Computed values

BaAg2HfF8 (P2/m) | r2SCAN+SOC | spin-splitting energy ΔE (VB): 0.00 meV | linear-in-k valence-band spin-splitting parameter: 0.00 eV Å | SOC-induced conduction-band spin splitting: 0.00 meV | SOC-induced spin-splitting parameter α (conduction band): 0.00 eV Å
F4IRb (C2/c, #15) | r2SCAN+SOC | spin-splitting energy ΔE (VB): 0.00 meV | linear-in-k valence-band spin-splitting parameter: 0.00 eV Å | SOC-induced conduction-band spin splitting: 0.00 meV | SOC-induced spin-splitting parameter α (conduction band): 0.00 eV Å
sodium silver fluoride (NaAgF6) (R-3, #148) | r2SCAN+SOC | spin-splitting energy ΔE (VB): 0.00 meV | linear-in-k valence-band spin-splitting parameter: 0.00 eV Å | SOC-induced conduction-band spin splitting: 0.00 meV | SOC-induced spin-splitting parameter α (conduction band): 0.00 eV Å
C12H19Cl3O3Si2 (P-1, #2) | r2SCAN+SOC | spin-splitting energy ΔE (VB): 0.00 meV | linear-in-k valence-band spin-splitting parameter: 0.00 eV Å | SOC-induced conduction-band spin splitting: 0.00 meV | SOC-induced spin-splitting parameter α (conduction band): 0.00 eV Å
As2Ca3P (P-62m, #189) | r2SCAN+SOC | spin-splitting energy ΔE (VB): 0.00 meV | SOC-induced conduction-band spin splitting: 0.00 meV
GaLiO4Si (Pna2_1, #33) | r2SCAN+SOC | spin-splitting energy ΔE (VB): 0.00 meV | SOC-induced conduction-band spin splitting: 0.00 meV
NaSrSb (P-62m) | r2SCAN+SOC | spin-splitting energy ΔE (VB): 0.00 meV | SOC-induced conduction-band spin splitting: 0.00 meV
MgI2 (R-3m) | r2SCAN+SOC | spin-splitting energy ΔE (VB): 0.00 meV | linear-in-k valence-band spin-splitting parameter: 0.00 eV Å | SOC-induced conduction-band spin splitting: 0.00 meV | SOC-induced spin-splitting parameter α (conduction band): 0.00 eV Å
calcium lead sulfide (CaPb4S5) (Immm, #71) | r2SCAN+SOC | spin-splitting energy ΔE (VB): 0.00 meV | linear-in-k valence-band spin-splitting parameter: 0.00 eV Å | SOC-induced conduction-band spin splitting: 0.00 meV | SOC-induced spin-splitting parameter α (conduction band): 0.00 eV Å
lithium molybdenum nitride (Li6MoN4) (P4_2/nmc, #137) | r2SCAN+SOC | spin-splitting energy ΔE (VB): 0.00 meV | linear-in-k valence-band spin-splitting parameter: 0.00 eV Å | SOC-induced conduction-band spin splitting: 0.00 meV | SOC-induced spin-splitting parameter α (conduction band): 0.00 eV Å
rubidium vanadium oxide (RbV3O8) (P2_1/m, #11) | r2SCAN+SOC | spin-splitting energy ΔE (VB): 0.00 meV | linear-in-k valence-band spin-splitting parameter: 0.00 eV Å | SOC-induced conduction-band spin splitting: 0.00 meV | SOC-induced spin-splitting parameter α (conduction band): 0.00 eV Å
potassium lanthanum scandium selenide (K3La2ScSe6) (C2/m, #12) | r2SCAN+SOC | spin-splitting energy ΔE (VB): 0.00 meV | linear-in-k valence-band spin-splitting parameter: 0.00 eV Å | SOC-induced conduction-band spin splitting: 0.00 meV | SOC-induced spin-splitting parameter α (conduction band): 0.00 eV Å
C34H18O2 (C2) | r2SCAN+SOC | spin-splitting energy ΔE (VB): 0.00 meV | SOC-induced conduction-band spin splitting: 0.00 meV
ordered CaTe0.5S0.5 (R-3m, #166) | r2SCAN+SOC | spin-splitting energy ΔE (VB): 0.00 meV | linear-in-k valence-band spin-splitting parameter: 0.00 eV Å | SOC-induced conduction-band spin splitting: 0.00 meV | SOC-induced spin-splitting parameter α (conduction band): 0.00 eV Å
BaGeP2 (I-42d, #122) | r2SCAN+SOC | spin-splitting energy ΔE (VB): 0.00 meV | SOC-induced conduction-band spin splitting: 1 meV
BiI3O9 (P2_1/c, #14) | r2SCAN+SOC | spin-splitting energy ΔE (VB): 0.00 meV | linear-in-k valence-band spin-splitting parameter: 0.00 eV Å | SOC-induced conduction-band spin splitting: 0.00 meV | SOC-induced spin-splitting parameter α (conduction band): 0.00 eV Å
LiO2Rb5Te (P4/mmm, #123) | r2SCAN+SOC | spin-splitting energy ΔE (VB): 0.00 meV | linear-in-k valence-band spin-splitting parameter: 0.00 eV Å | SOC-induced conduction-band spin splitting: 0.00 meV | SOC-induced spin-splitting parameter α (conduction band): 0.00 eV Å
potassium sodium protactinium telluride (K2NaPaTe4) (P2/m, #10) | r2SCAN+SOC | spin-splitting energy ΔE (VB): 0.00 meV | linear-in-k valence-band spin-splitting parameter: 0.00 eV Å | SOC-induced conduction-band spin splitting: 0.00 meV | SOC-induced spin-splitting parameter α (conduction band): 0.00 eV Å
sodium calcium bismuth hydride (Na2CaBiH) (P4/mmm, #123) | r2SCAN+SOC | spin-splitting energy ΔE (VB): 0.00 meV | linear-in-k valence-band spin-splitting parameter: 0.00 eV Å | SOC-induced conduction-band spin splitting: 0.00 meV | SOC-induced spin-splitting parameter α (conduction band): 0.00 eV Å
C4H6ClLiN2 (Pca2_1, #29) | r2SCAN+SOC | spin-splitting energy ΔE (VB): 0.00 meV | SOC-induced conduction-band spin splitting: 0.00 meV
CaO8S2Zn (P-3, #147) | r2SCAN+SOC | spin-splitting energy ΔE (VB): 0.00 meV | linear-in-k valence-band spin-splitting parameter: 0.00 eV Å | SOC-induced conduction-band spin splitting: 0.00 meV | SOC-induced spin-splitting parameter α (conduction band): 0.00 eV Å
C18H13ClN2O (P-1) | r2SCAN+SOC | spin-splitting energy ΔE (VB): 0.00 meV | linear-in-k valence-band spin-splitting parameter: 0.00 eV Å | SOC-induced conduction-band spin splitting: 0.00 meV | SOC-induced spin-splitting parameter α (conduction band): 0.00 eV Å
intermetallic Cs2HgPb (Cmcm, #63) | r2SCAN+SOC | spin-splitting energy ΔE (VB): 0.00 meV | linear-in-k valence-band spin-splitting parameter: 0.00 eV Å | SOC-induced conduction-band spin splitting: 0.00 meV | SOC-induced spin-splitting parameter α (conduction band): 0.00 eV Å
FrCl4 (P1) | r2SCAN+SOC | spin-splitting energy ΔE (VB): 12 meV | SOC-induced conduction-band spin splitting: 1 meV
Cs3CuS9Te (Cmce, #64) | r2SCAN+SOC | spin-splitting energy ΔE (VB): 0.00 meV | linear-in-k valence-band spin-splitting parameter: 0.00 eV Å | SOC-induced conduction-band spin splitting: 0.00 meV | SOC-induced spin-splitting parameter α (conduction band): 0.00 eV Å
lead zirconium oxide (PbZrO4) (I4_1md, #109) | r2SCAN+SOC | spin-splitting energy ΔE (VB): 0.00 meV | SOC-induced conduction-band spin splitting: 0.00 meV | SOC-induced spin-splitting parameter α (conduction band): 0.10 eV Å
Ge3SeTe2 (P3m1, #156) | r2SCAN+SOC | spin-splitting energy ΔE (VB): 210 meV | SOC-induced conduction-band spin splitting: 40 meV | SOC-induced spin-splitting parameter α (conduction band): 0.97 eV Å
potassium barium aluminum fluoride (KBa2Al2F11) (I4/mmm, #139) | r2SCAN+SOC | spin-splitting energy ΔE (VB): 0.00 meV | linear-in-k valence-band spin-splitting parameter: 0.00 eV Å | SOC-induced conduction-band spin splitting: 0.00 meV | SOC-induced spin-splitting parameter α (conduction band): 0.00 eV Å
barium platinum oxide (Ba5Pt2O9) (P321, #150) | r2SCAN+SOC | spin-splitting energy ΔE (VB): 8 meV | linear-in-k valence-band spin-splitting parameter: 0.08 eV Å | SOC-induced conduction-band spin splitting: 1 meV
BiCaIO2 (Cmcm, #63) | r2SCAN+SOC | spin-splitting energy ΔE (VB): 0.00 meV | linear-in-k valence-band spin-splitting parameter: 0.00 eV Å | SOC-induced conduction-band spin splitting: 0.00 meV | SOC-induced spin-splitting parameter α (conduction band): 0.00 eV Å
thallium indium iodide (Tl4InI5) (I4/m, #87) | r2SCAN+SOC | spin-splitting energy ΔE (VB): 0.00 meV | linear-in-k valence-band spin-splitting parameter: 0.00 eV Å | SOC-induced conduction-band spin splitting: 0.00 meV | SOC-induced spin-splitting parameter α (conduction band): 0.00 eV Å
PtC10N2H8Cl4 (P-1) | r2SCAN+SOC | spin-splitting energy ΔE (VB): 0.00 meV | linear-in-k valence-band spin-splitting parameter: 0.00 eV Å | SOC-induced conduction-band spin splitting: 0.00 meV | SOC-induced spin-splitting parameter α (conduction band): 0.00 eV Å